compound  case  method  remark  isotropic ²⁷Al hyperfine coupling a [MHz]  axial ²⁷Al hyperfine coupling b (A∥ = a + 2b) [MHz]
aluminum nitride  Ag(Al) defect, charge 0, spin 1, about C1 symmetry, nucleus: Al with 4 N at 1.88 to 1.90 Å, 4.59 Å from the atom with the most spin  DD-PBE0 on HSE06 geometries  the isotropic part lacks core polarization  -7.37  0.35